First-principles data

N5Nb2TaV2 in P3m1, #156 by r²SCAN → volume 10.0 Å³ per atom
AlGaN3Sc in Imm2, #44, 2.5 GPa by r²SCAN → volume 9.6 Å³ per atom
AsO6PbPt in P312, #149 by BLYP → formation energy -0.97 eV per atom
AgAu3 in I4/mmm, #139 by r²SCAN → resistivity times mean free path, ρλ (in the basal plane) 9.900 10⁻¹⁶ Ω m², resistivity times mean free path, ρλ (along c) 9.262 10⁻¹⁶ Ω m²